{"formula": "monoclinic HfO2", "case": "substitutional tungsten impurity at the hafnium site, lowest-energy configuration for each charge state", "xc": "r2SCAN", "remark": "not checked against measurements", "transition level above valence band (+1/0) [eV]": 2.80, "pressure coefficient of the transition level's height above the valence band (+1/0) [meV/GPa]": 14, "pressure coefficient of the transition level's depth below the conduction band (+1/0) [meV/GPa]": -8}
{"formula": "rhombohedral YOF", "sg": "R-3m", "case": "In on Y's site", "xc": "r2SCAN with HSE06 band edges", "remark": "the host's gap may be too narrow; the carriers probably lie mostly on the host's atoms", "transition level above valence band (0/-2) [eV]": 5.00, "transition level below conduction band (0/-2) [eV]": 1.63}